ordered In0.25Ga0.75P0.25Sb0.25As0.5 [Pmm2, orthorhombic] by DFT-LDA -> InGa3PAs3–InGa3PSb3 mixing energy (Pmm2 endmembers as reference) 2.593 meV per atom